crystal, system, functional, remark, result
gaseous NiH(tmeda)Cl, tmeda: tetramethylethylenediamine, ωB97M-V//ωB97X-D3(BJ), a ground state's spin is unsure, spin multiplicity of the ground state 3
non-crystalline InGaZnO4, "In atom (bonded to 6 O at 2.13 to 2.27 Å), no defects, quench #5", r2SCAN with semicore states, "such values missed their lab check, which had only other elements; a learned potential made the glass; the sign means little, as η is near 1", nuclear quadrupole interaction constant C_Q(¹¹⁵In) 101 MHz
rutile cell of 8 TiO2 formula units with 1 Ti replaced with Pb and 1 O atom removed, "single-domain Cm phase, lowest-energy configuration sampled, clamped at its stress-free lattice, 0 K, parent rutile axes ordered a ≤ b", DFT-PBEsol, "the same calculation in r2SCAN+rVV10 missed its lab check; the rutile cell is partly reconstructed; the cell is polar, so this may be a frozen ferroelectric's response; undoped rutile TiO2 comes out much too soft", isotropic average of the static dielectric tensor 58.8; total (electronic + ionic) dielectric constant along a 55.1; static κ along the b axis 55.1; total (ionic + electronic) dielectric constant in the c direction 66.2
(0001) surface of β-Si3N4 bearing 6.0 NH2 and 6.0 NH per square nanometer, "band of the antisymmetric N-H stretch of weakly hydrogen-bonded NH2 bonded to Si (2 modes per cell) at the reacting site before the step N-H* + SiMe3Cl → N-SiMe2Cl* + CH4, simulation cell of 1.5 nm²", DFT-PBEsol, not checked against measurements, infrared intensity per cell for polarization perpendicular to the surface 15 km/mol
aqueous oxidation of the Si-H bond of Si(OSiH3)3-H (a cluster model of silicon's native oxide) by H2O2 with H3O⁺, "3 extra explicit H2O, preassociated etchant at 1 mol/L, multistep oxidation", ωB97M-V/SMD//B3LYP-D4, this method missed its lab check, "electronic energy ΔE of the prereaction complex referenced to the free reactants -31.1 kJ mol⁻¹; electronic energy of TS1 (Si–O bond formation and 2 H transfers) relative to the separated reactants 27.2 kJ mol⁻¹; electronic energy change on forming the intermediate adduct from the isolated reactants 13.5 kJ mol⁻¹; electronic energy of the second transition state relative to the separated reactants (H-O forms, Si-H breaks, O-O breaks and 2 H transfers) 73.7 kJ/mol; electronic energy ΔE of the product complex referenced to the free reactants -501.2 kJ mol⁻¹"
unsupported 6-cation-layer ZrO2 (-111) slab cleaved from the monoclinic P21/c phase, "surface cell: 2 × 1, adsorbates: none", r2SCAN+rVV10, not checked against measurements, specific surface energy (mean of both faces) 1.36 J m⁻²; ΔE vs. bulk monoclinic (P21/c) 314.6 meV per cation; unsigned vacuum potential jump ΔV_vac between opposite faces 0.00 eV
V_O+H+F near the interface of amorphous Al2O3 on amorphous InGaZnO4, "depth in a-InGaZnO4 = 6.4 Å, relative to interface 1", hybrid DFT (HSE06), one site in one model; shallow levels aren't counted, most stable charge state over the full EF range of the a-InGaZnO4 bandgap 2 e
"Ge(100)-p(2×2) + 7.8 F/nm², adsorbed on the bare buckled-dimer surface", cell area 1.28 nm², r2SCAN+rVV10, "a rebuilt layer, which a real surface needn't reach", "Q_Bader (mean, before modification) of surface Ge that ends up bonded to 1 added F 0.06 e; Q_Bader (mean, after modification) of surface Ge bonded to 1 added F 0.73 e; mean interatomic distance, prior to modification, along the Ge–Ge back bonds that stay intact, for surface Ge binding 1 added F 2.491 Å; final mean length of surviving Ge–Ge back bonds at surface Ge coordinated by 1 added F 2.484 Å"